Compound; Case; Functional; Remark; Result
Ge(111) capped by a monolayer of Br, one on each topmost Ge; etch step Cl2(g) → Cl (on a further Br) + Cl (on a further Ge), with the surface's Ge-Br parted, which frees BrCl (the first reaction of Cl2 near the Ge-Ge back bond of (*Ge)3GeBr), 1.25 nm² cell; rev-vdW-DF2//r²SCAN+rVV10; "r2SCAN+rVV10 missed its lab check on barriers; another bond may react more easily"; "activation barrier (from the adsorbed state) 1.84 eV; transition-state energy (relative to the separated reactants) 1.68 eV; reverse barrier 2.16 eV; overall barrier (largest rise from any state to a later one) 1.84 eV"
a-SiO2 with 4.1 F atoms/nm²; etch step (*O)3SiF + CH3F(g) → (*O)2SiF2 + *OCH3 (CH3F breaking the Si-O back bond), at the Si that starts bonded to F at 1.56, O at 1.61, O at 1.62 and O at 1.64 Å, whose 1.61 Å bond breaks, 1.45 nm² cell; HSE06-D3(BJ)//r²SCAN+rVV10 with a ωB97M-V cluster correction; "r2SCAN+rVV10 missed its lab check on barriers; one patch of a glass that a learned potential made; one site of one small amorphous model; other bonds change too; the surface is metastable, as it has a lower form"; "activation barrier (from the adsorbed state) 2.79 eV; transition-state energy (relative to the separated reactants) 2.47 eV; reverse barrier (from an intermediate) 1.86 eV; overall barrier (largest rise from any state to a later one) 2.79 eV"
(0001) surface of β-Si3N4 with 6.0 NH2 nm⁻² and 6.0 NH nm⁻²; etch step (*N)2(*NH)SiF + HF(g) + iPrOH(g) → (*N)2SiF2···*NH2 + CH3(CH(CH3)(OH))(g) (HF adding across the Si-N back bond (to *NH), with iPrOH as the proton's relay), 1.50 nm² cell; RPBE//r²SCAN+rVV10; r2SCAN+rVV10 missed its lab check on barriers; "activation barrier (from the adsorbed state) 1.48 eV; transition-state energy (relative to the separated reactants) 1.15 eV; reverse barrier (from the adsorbed products) 0.56 eV; overall barrier (largest rise from any state to a later one, desorption included) 1.48 eV"
clean (10-10) facet of wurtzite-phase ZnO; reaction AlMe3 → AlMe2* + Me* (dissociative adsorption), 1.34 nm² cell; r²SCAN+rVV10; this method missed its lab check on barriers; "activation barrier (from the adsorbed state) 1.33 eV; transition-state energy (relative to the separated reactants) -1.14 eV; reverse barrier 0.13 eV; overall barrier (largest rise from any state to a later one) 1.33 eV"
hydroxylated α-Al2O3(0001), with 15.3 bridging OH per nm²; reaction O-H* + WCl6 → O-WCl5* + HCl (first ligand exchange), 1.37 nm² cell; RPBE//r²SCAN+rVV10; "r2SCAN+rVV10 missed its lab check on barriers; a higher saddle may lie on the way; the saddle covers only a later part of the step"; "activation barrier (from the start of the path) 0.04 eV; transition-state energy (relative to the separated reactants) 0.88 eV"
otherwise clean AlN(10-10) surface; "reaction GaCl2* → GaCl* + Cl* (decomposition of an adsorbed fragment; the group's Cl moves to a surface Al atom that is three or more bonds from its site, and its Ga atom bonds to a surface N atom that is two bonds from its site) at two bonded surface atoms (Al-H and N-GaCl2), 1.23 nm² cell"; rev-vdW-DF2//r²SCAN+rVV10; "r2SCAN+rVV10 missed its lab check on barriers; the surface rearranged as it relaxed"; "activation barrier (from the start of the path) 0.14 eV; reverse barrier 0.01 eV"
Si0.5Ge0.5(100)-(2×1), with one Cl on each dimer atom; "etch step (*Ge)(*Si)GeCl2 + H(g) → (*Si)GeHCl2 + *Ge• (H• breaking the Ge-Ge back bond; once the site has reacted with 1 Cl2), at a site with one Ge that starts bonded to Cl at 2.18, Cl at 2.27, Si at 2.44 and Ge at 2.52 Å, whose 2.52 Å bond breaks, 1.22 nm² cell"; r²SCAN+rVV10; "this method missed its lab check on barriers; includes the strain of a crowded layer; one random arrangement of the alloy; other bonds change too; semilocal DFT tends to lower or remove radicals' barriers; the saddle may be that of another motion"; "activation barrier (from an intermediate) 0.14 eV; transition-state energy (relative to the separated reactants) 0.00 eV; reverse barrier 1.85 eV; overall barrier (largest rise from any state to a later one) 0.14 eV"
bare (110) surface of In0.5Ga0.5As; "etch step *GaF + HF(g) → *GaF-F + H (on 1 As) (HF splitting its H-F bond; once the site has reacted with 1 HF), 1.46 nm² cell"; r²SCAN+rVV10; "not checked against measurements; a higher saddle may lie on the way; the alloy is an ordered stand-in"; "activation barrier (from the adsorbed state) 1.11 eV; transition-state energy (relative to the separated reactants) 0.00 eV; reverse barrier 0.30 eV"
otherwise H-covered 2×1 surface of diamond(001); reaction H(g) + Cl* → HCl(g) (abstraction by a radical) at a surface C atom, a neighbouring C bears H, 1.01 nm² cell; r²SCAN+rVV10; this method missed its lab check on barriers; "activation barrier (from the adsorbed state) 0.10 eV; transition-state energy (relative to the separated reactants) 0.01 eV; reverse barrier (from the adsorbed products) 0.88 eV; overall barrier (largest rise from any state to a later one, desorption included) 0.18 eV"
anatase TiO2(001) surface hydroxylated with 4.7 singly coordinated (terminal) OH per nm²; reaction O-H* + SiH2Cl2 → O-SiH2Cl* + HCl (first ligand exchange), 1.28 nm² cell; rev-vdW-DF2//r²SCAN+rVV10; "r2SCAN+rVV10 missed its lab check on barriers; a more strongly bound state lies off this path; other bonds change too; the saddle covers only part of the step"; activation barrier (from the adsorbed state) 0.46 eV
Si(100)-(2×1):F with one F on each dimer atom; "etch step F(g) → F (on its neighbour Si), with the surface's Si-Si parted (the first reaction of F• near the C-Si back bond of (*Si)2CF2; once the site has reacted with 1 F2; C in place of the reacting Si atom), 1.18 nm² cell"; RPBE//r²SCAN+rVV10; "r2SCAN+rVV10 missed its lab check on barriers; a barrierless path may exist; a lower path may exist; another bond may react more easily; its electronic state is in doubt; semilocal DFT tends to lower or remove radicals' barriers; the etchant has already bound at the start; the path was followed in a higher electronic state; the saddle may be that of another motion"; "activation barrier (from the start of the path) 0.34 eV; transition-state energy (relative to the separated reactants) -2.56 eV"
hydroxylated rutile SnO2(110), with 4.7 terminal OH and 4.7 bridging OH per nm²; reaction OH* + AcOH → OAc* + H2O (surface group's replacement), 1.29 nm² cell; r²SCAN+rVV10; "not checked against measurements; sensitive to the slab's thickness"; "activation barrier (from the adsorbed state) 0.94 eV; transition-state energy (relative to the separated reactants) 0.19 eV; reverse barrier (from the adsorbed products) 0.67 eV"